Calculated properties

crystal & space group & system & theory & remark & result \\
\hline
Cr₃CAs & #63 & neutral carbon vacancy, 30-atom cell & r2SCAN & not the ground state; doubtful: the cells may be in different spin or electronic states, so their differences needn't come from the stated change & density of states within about 0.4 eV of the Fermi level 0.777 states/eV per atom; spin polarisation near the Fermi level 25.36 %; net spin moment of the cell 16.63 μB; largest spin moment on one atom 2.579 μB \\
In₂Ga₅P₂As₅ & #1 & aluminum substitutional on indium (next to 4 As), 1 in 4 & HSE06 & - & calculated widest gap near the Fermi level 1.539 eV; calculated gap between filled and empty levels 1.539 eV \\
Re2S3Te & P-1 & Cl substituting for S (site 2 of 3), 1 in 18 & HSE06+D3(BJ) & - & calculated widest gap near the Fermi level 1.075 eV; calculated gap between filled and empty levels 1.075 eV; net spin moment of the cell 1 μB; largest spin moment on one atom 0.623 μB \\
rock-salt TiN & Fm-3m & Pt substituting for Ti, 1 in 27 & r2SCAN & - & substitution energy 8.07 eV \\
SrAg2GeS4 & I222 & - & PET-MAD-S 1.6 (machine-learned potential) & - & bulk modulus 44 GPa \\
Ag₂GeSTe₂ & #36 & - & r2SCAN & - & formation energy -0.13 eV/atom \\
PrSn₃ & - & (111)-oriented film, about 8 Å thick, with Pb for the outermost Sn & LDA & - & magnetic moment 0.58 μB/atom \\
L12 TiAl3 & Pm-3m & (111) surface, 4.6 Å film & LDA & doubtful: the average over energy may be far from the value at the Fermi level itself, and can even change the other way & density of states within about 0.2 eV of the Fermi level 0.955 states/eV per atom \\